Calculated properties

* Ga3Al3N5As (P3m1), neutral Ga monovacancy (site 2 of 3), 48-atom host supercell: r²SCAN mean outward shift of the defect site's first shell of neighbours 0.239 Å, largest shift of a host atom 0.668 Å